Calculated properties

Crystal & Symmetry & System & Theory & Valence band maximum below the vacuum level [eV] & expt. \\
\hline
B3 AlAs & - & (110)-oriented surface, 12.2 Å thick film & rSCAN & 5.7 & AlAs (F-43m): ionisation energy = 6 eV \\
rutile HfO$_{2}$ & P4$_{2}$/mnm, No. 136 & (001)-oriented surface, 11.2 Å thick film & LDA & 5.8 & - \\
GaAl$_{2}$P$_{3}$ & Cc, No. 9 & (010)-oriented surface, 17.5 Å thick film & PBE+D3(BJ) & 5.6 & - \\
KI & - & (001) film, roughly 11 Å in thickness, outermost K sites occupied by Rb & optB88-vdW & 5.3 & - \\
SnSi$_{3}$ & P3m1, No. 156 & (11$\bar{2}$0)-oriented surface, d$_{slab}$ = 6.0 Å, hydrogen termination & LDA & 5.2 & - \\
Sb$_{4}$SeTe$_{5}$ & C2/m, No. 12 & (010)-oriented surface, 4.2 Å thick film & PBE & 4.5 & - \\
MgZnO$_{2}$ & P4/mmm, No. 123 & (110)-oriented surface, 8.6 Å thick film & LDA & 4.7 & - \\
ilmenite CdTiO$_{3}$ & - & (10$\bar{1}$1)-oriented surface, 8.7 Å thick film & PBEsol & 6.2 & - \\